First-principles data

Within r²SCAN, Ca8N4Se in No. 216 is found to have an electron effective mass m* of 1.70 m₀.

wolframite-type indium orthotantalate was studied in r²SCAN, where its electron effective mass m* equals 1.10 m₀.

Within r2SCAN+U, Tl3MnV2F9 in No. 164 is found to have an electron effective mass m* of 0.47 m₀.

Cd3Ga2Te6 in No. 5 was studied in r2SCAN+rVV10, where its electron effective mass m* equals 0.15 m₀.

Tl3PaGe2Te6 in No. 12 was studied in r2SCAN+rVV10, where its electron effective mass m* equals 12.00 m₀.

Within r2SCAN+rVV10, Cs2RbAg3P2 in R-3m is found to have an electron effective mass m* of 0.52 m₀.

radon(IV) fluoride in No. 14 was studied in r2SCAN+rVV10, where its electron effective mass m* equals 2.50 m₀.

Within r2SCAN+rVV10, AgNbCl6 in No. 12 is found to have an electron effective mass m* of 2.10 m₀.

BaMoO3(SeO3) in No. 14 was studied in r²SCAN, where its electron effective mass m* equals 3.40 m₀.

Within r²SCAN, Mg2Al4Si5O18 in P1 is found to have an electron effective mass m* of 0.51 m₀.

Cs4HSeCl in No. 107 was studied in r2SCAN+rVV10, where its electron effective mass m* equals 0.45 m₀.

Within r²SCAN, ZnSiF6 in R-3 is found to have an electron effective mass m* of 0.58 m₀.